Computed values

At the GGA-PBE level, tetragonal Hf1 O8 Si1 Ti1 Zr1 in I$\bar{4}$m2, tetragonal shows a bulk elastic modulus of 201 GPa.